When Si on Ga's site with added H near the interface of amorphous Al2O3 on β-Ga2O3(-201) (2.3 Å into the β-Ga2O3 from interface 1) is calculated with HISS (remark: one site in one model; shallow levels aren't counted; its depth differs with its charge), the stable charge across the gap of β-Ga2O3 is 2 e.